Computed values

Within TASK, chalcopyrite CdSiP$_{2}$ is found to have a calculated direct–fundamental bandgap difference (TASK) of 0.00 eV. Ba$_{5}$OS$_{4}$ (space group R-3m) was studied in DFT-HSE06, where its magnetization M equals 0.00 μB/atom. Within AMSET without the carriers' screening of phonons (r2SCAN's bands fitted to HSE06's, with spin-orbit coupling), GaCdSbS (space group Pmn2$_{1}$) (temperature: 300, bands: hse06, carriers: holes, doping: 19) is found to have a hole mobility at 300 K (AMSET) of 236 cm²/(V s), a hole drift mobility along the second-best axis at T = 300 K from AMSET of 101 cm²/(V s), a fraction of hole scattering due to polar phonons in the pure crystal at 300 K of 87 %, a hole POP scattering rate at 300 K (undoped crystal) of 26.8 per ps, a hole mobility at p = 10¹⁹ cm⁻³ and 300 K (AMSET) of 124 cm²/(V s) and an AMSET-predicted p-type electrical conductivity at a carrier density of 10¹⁹ cm⁻³ and T = 300 K of 199 S/cm. SnCdSbAs (space group Cc) was studied in r2SCAN+rVV10, where its light transmittance τ$_{v}$ of a layer of thickness 200 nm under daylight illumination equals 0.00 %, its −ε′/ε″ (555 nm) equals 0.00, its reflectivity at 555 nm equals 36 % and its reflectance difference between polarizations at 555 nm equals 3 points. Within DFT-r2SCAN, InMoZr$_{2}$ (space group P4/mmm) is found to have a density of 7.98 g/cm^3, a formation energy with respect to competing phases of 10 meV atom⁻¹, a crystal binding energy relative to isolated atoms of 5.12 eV atom⁻¹ and an electronic density of states at the Fermi level N(E$_{F}$) of 0.55 per eV per atom. AgCo$_{4}$Sc$_{5}$ (space group P4/mmm) was studied in DFT-r2SCAN, where its bulk modulus K equals 95 GPa. Sr2GeN2 (space group Cmce) was studied in r2SCAN+rVV10, where its formation energy from the elements equals -0.87 eV atom⁻¹. Within DFT-PBEsol, the Al$_{2}$Cu$_{3}$Pd$_{4}$ (107) surface (space group I4/mmm) is found to have a work function Φ of 4.85 eV. Within r2SCAN+rVV10, the perovskite HfBaS$_{3}$ (101) surface (remark: may be polar) is found to have a surface energy of 0.78 J/m^2. Within ensemble Monte Carlo (on r2SCAN's valleys corrected by HSE06, with an input set by hand), scheelite WSrO$_{4}$ (space group I4$_{1}$/a) (bands: hse06, direction: fastest, kelvin: 300, field: 300, length: 50, screening: 0.046) (remark: with an input chosen by hand) is found to have an electron drift mobility in the field direction from Monte Carlo simulation of 8 cm²/(V s). Within r2SCAN+rVV10, Sr$_{5}$P$_{8}$ (space group C2/m) is found to have a formation energy from the elements of -1.06 eV atom⁻¹. stannite GaZn$_{2}$CuS$_{4}$ was studied in r2SCAN+rVV10, where its G equals 37 GPa and its Young's modulus equals 97 GPa. BaPt (space group P63/mmc) was studied in DFT-r2SCAN, where its bulk modulus K equals 55 GPa. Within r2SCAN, with independent particles, NiRh3O6 (space group P2/m) is found to have a thin-film extinction coefficient (k) at λ = 365 nm of 1.82 and a Re(ñ) of the film at 365 nm of 2.86. wurtzite-derived Zn$_{2}$PN$_{3}$ was studied in rev-vdW-DF2, where its V/N equals 10.6 Å³/atom. ZrCuSiAs-type LaZnAsO (space group P4/nmm) was studied in r2SCANh, where its V/N equals 19.0 Å³/atom. AlCuPt$_{2}$ (space group P4/mmm) was studied in DFT-r2SCAN, where its bulk modulus K equals 218 GPa. Al$_{2}$CS (space group P-3m1) was studied in r2SCAN+rVV10, where its bulk modulus K equals 61 GPa. Within DFT-r2SCAN, β-V$_{2}$N is found to have an E$_{p}$,mid/E$_{p}$,max of the three principal plasma energies of 0.82, a planar-surface α$_{s}$ of 40 %, a light transmittance τ$_{v}$ of a layer of thickness 10 nm under daylight illumination of 15 %, a −ε′/ε″ (633 nm) of 0.00, a reflectivity at 633 nm of 59 % and a reflectance difference between polarizations at 633 nm of 1 points. In$_{2}$Se$_{5}$ (space group C2/m) was studied in r2SCAN+rVV10, where its magnetization M equals 0.00 μB/atom. rhombohedral GeSe (space group R3m) was studied in r2SCAN+rVV10, where its fully quasi-harmonic mean linear thermal expansivity at T = 300 K computed with r2SCAN equals 13.5 10⁻⁶/K, its proportion of the positive part of the thermal expansion coefficient α at 300 K cancelled by phonons with Grüneisen parameter γ < 0, from the r2SCAN functional equals 16 %, its r²SCAN coefficient of thermal expansion along the direction of lowest expansion at 300 K equals 0.6 10⁻⁶/K and its largest principal value of the r²SCAN thermal expansion tensor at 300 K equals 18.7 10⁻⁶/K. ZnSmAsO (space group P4/nmm) was studied in DFT-r2SCAN, where its aa component of the lattice thermal conductivity tensor at 300 K (BTE with r2SCAN force constants) equals 7.73 W/(m·K), its phonon thermal conductivity along b at 300 K from r²SCAN Boltzmann transport calculations equals 7.73 W/(m·K), its r2SCAN BTE lattice thermal conductivity along c at 300 K equals 2.90 W/(m·K), its Λ$_{50}$ at 300 K (phonon BTE, r2SCAN) equals 19.6 nm, its isotope-pure κ$_{ph}$ at T = 300 K, averaged over directions (BTE, r2SCAN) equals 6.21 W/(m·K) and its four-phonon scattering rate of heat-carrying phonons normalized to their total rate at 300 K (Boltzmann equation, r2SCAN functional) equals 8.0 %. V$_{2}$TaN$_{3}$ (space group C2/m) (double counting: following, bands: r2scan, kelvin: 600, wavelength: 633) was studied in r2SCAN+DMFT at 600 K with no U on the anions, paramagnetic, from the conductivity under 0.5 eV (remark: as a metal, which may be false), where its DMFT plasma energy from the partial conductivity sum rule with a cutoff of 0.5 eV equals 4.87 eV. Within DFT-r2SCAN, Ca3Au (space group Pm-3m) is found to have a density of 4.44 g/cm^3, a formation energy with respect to competing phases of 251 meV atom⁻¹, a crystal binding energy relative to isolated atoms of 2.67 eV atom⁻¹ and an electronic density of states at the Fermi level N(E$_{F}$) of 0.57 per eV per atom.